Simulation summary

We ran DFT (r2SCAN) on the (001) surface of CaSeO3 (P21/c) (ending in O over Ca) and found that its tensile surface stress averaged over directions is 0.0 N/m.
We ran DFT (r2SCAN) on the (111) surface of Y3In5 (Cmcm) (ending in In over In and Y) and found that its tensile surface stress averaged over directions is 1.2 N/m.
We ran r2SCAN+rVV10 on La5 Ru1 Te2(100) (#55) (top layer La, then La and Te) and found that its tensile surface stress averaged over directions is 0.8 N/m.
We ran r2SCAN+rVV10 on Sb1 Si1 Te3(10-14) (#148) (top layer Te, then Te, Sb and Si) and found that its tensile surface stress averaged over directions is 0.3 N/m.
When D019 Ti3In(10-11) (#194) (top layer TiIn, then 2 Ti) is calculated with DFT (r2SCAN), the tensile surface stress averaged over directions is 1.9 N/m.
We ran DFT (r2SCAN) on Ga1 La1 Ni1(001) (#14) (top layer Ni, then LaGa) and found that its tensile surface stress averaged over directions is 0.6 N/m.
We ran r2SCAN+rVV10 on the (001) surface of CaSn4Te5 (I4/mmm) (ending in SnTe over SnTe and CaTe) and found that its tensile surface stress averaged over directions is -0.1 N/m.
We ran DFT (r2SCAN) on Ba1 Cu1 Sn2(001) (#63) (top layer Ba1 Cu1 Sn2, then Ba1 Cu1 Sn2) and found that its tensile surface stress averaged over directions is 1.5 N/m.